First-principles data

According to rev-vdW-DF2, the band of the O-H stretch of hydrogen-bonded OH bonded to Si (one mode per cell) at the reacting site before the step O-MoCl4* + H2O → O-MoCl3(OH)* + HCl (earlier: MoCl5 binds at O-H and loses Cl as HCl) on (101) surface of α-cristobalite SiO2 with 4.9 Q³ silanols/nm² (cell area 1.6 nm²) (remark: not checked against measurements) has an infrared intensity (per cell, field normal to the surface) of 130 km/mol.